Calculated properties

We ran r2SCAN on an O atom (bonded to 1 In, 1 Ga and 1 Zn; 3.59 Å from the defect) at an O vacancy (charge +2; the missing O was bonded to 1 In, 1 Ga and 1 Zn; nearest metals Ga at 1.8 Å, Zn at 1.8 Å, In at 2.2 Å, Zn at 2.8 Å and Zn at 3.3 Å) in amorphous InGaZnO4 with a low mass density of 5.53 g cm⁻³ (remark: not checked against measurements; a learned potential made the glass; without the cell's charged background, about 0.2 eV higher per unit of positive charge; with the core hole its sign may differ) and found that its O 1s XPS binding energy shift (initial-state approximation) referenced to the mean of all O sites in the defect-free film is -0.33 eV and its O 1s binding energy shift without final-state effects, relative to the same atom in the absence of the defect is -0.15 eV.